Computed values

Crystal & Symmetry & System & Method & Remark & Isotropic component of the ⁹¹Zr hyperfine tensor [MHz] \\
\hline
monoclinic ZrO$_2$ & P2$_1$/c & missing O atom, charge -1, spin 1/2, on the O site with 4 Zr at a mean 2.21 Å, about C1 symmetry, nucleus: Zr with 6 O at 2.10 to 2.29 Å, with the most spin & PBEsol on HSE06 geometries & hardly checked against measurements for such a metal; much of the isotropic part may be the PAW potential's error; the isotropic part is numerically unsure by about 3 MHz; the orbital term is left out, and may be large; the isotropic part lacks core polarization & 24.8 \\
ZrHfO$_4$ & Pc & substitutional C impurity at the O site, polar orthorhombic phase, Hf and Zr in alternate (001) planes, charge +1, spin 1/2, on the O site with 2 Hf and 2 Zr at a mean 2.19 Å, about C1 symmetry, nucleus: Zr with 7 O at 2.04 to 2.27 Å, 4.52 Å from the atom with the most spin & HSE06 & this charge is never the stable one; the isotropic part is numerically unsure by about 3 MHz; the isotropic part lacks core polarization & -7.98 \\